Simulation summary

At the DFT-HSE06 level, substitutional Pb on the Al site (Pb(Al)) in ordered Sc0.125Al0.875N [Cm] (atomically ordered alloy, substitution at the 2a Wyckoff site, 4 neighbouring N atoms, average site–N distance 1.91 Å) shows a distance from the Pb atom to its nearest neighbour, N (charge -2) of 2.42 Å and a displacement of the Pb atom from the lattice site (charge -2) of 0.26 Å.